First-principles data

DFT (LDA) run on trigonal BaCdO2 (P3_121) finished: ⟨ε∞⟩ = 4.561, orientationally averaged refractive index in the long-wavelength limit = 2.135, double refraction (ne − no) = -0.005
DFT-PBEsol run on tetragonal Rb2MgGeTe4 (I-42m), -1.6% (100) biaxial strain (remark: doubtful) finished: ⟨ε∞⟩ = 7.268, orientationally averaged refractive index in the long-wavelength limit = 2.696
DFT-r2SCAN run on cubic ordered BaSi0.5Ge0.5O3 (Fm-3m) (remark: doubtful) finished: ⟨ε∞⟩ = 4.958, orientationally averaged refractive index in the long-wavelength limit = 2.227
DFT-r2SCAN run on Sr3PbSe4 (P4/mmm), +0.5% biaxial strain in the (001) plane finished: ⟨ε∞⟩ = 6.751, orientationally averaged refractive index in the long-wavelength limit = 2.598
DFT-PBEsol run on cubic Fr2NaGaCl6 (Fm-3m) finished: ⟨ε∞⟩ = 3.157, orientationally averaged refractive index in the long-wavelength limit = 1.777, double refraction (ne − no) = 0.000
HLE16 run on cubic KTaO3 (Pm-3m), shear strain of +1.2% between the [001] and [110] directions finished: ⟨ε∞⟩ = 5.524, orientationally averaged refractive index in the long-wavelength limit = 2.350 [observed: unstrained KTaO3 (Pm-3m): electronic permittivity = 4.592; unstrained KTaO3 (cubic, Pm-3m): refractive index = 2.24 (single crystal, at 623 nm)]
AK13 run on tetragonal CaGa2Te4 (P-42m) finished: ⟨ε∞⟩ = 5.526, orientationally averaged refractive index in the long-wavelength limit = 2.351
DFT (LDA) run on monoclinic Sr2CaB2O6 (C2/m) finished: ⟨ε∞⟩ = 3.271, orientationally averaged refractive index in the long-wavelength limit = 1.808
DFT-PBEsol run on Ca2Mg4TeS5 (C2/m) finished: ⟨ε∞⟩ = 6.021, orientationally averaged refractive index in the long-wavelength limit = 2.454
DFT-r2SCAN run on Rb2PbSe2O8 (R-3m) finished: ⟨ε∞⟩ = 3.069, orientationally averaged refractive index in the long-wavelength limit = 1.752, double refraction (ne − no) = -0.092
DFT-PBEsol run on Rb2Pd3Se4 (Fmmm) (remark: doubtful) finished: ⟨ε∞⟩ = 7.825, orientationally averaged refractive index in the long-wavelength limit = 2.797
DFT-PBEsol run on rhombohedral ordered Cd0.5Zn0.5S (R3m), shear strain of +4.5% between the [0001] and [11-20] directions (remark: doubtful) finished: ⟨ε∞⟩ = 6.330, orientationally averaged refractive index in the long-wavelength limit = 2.516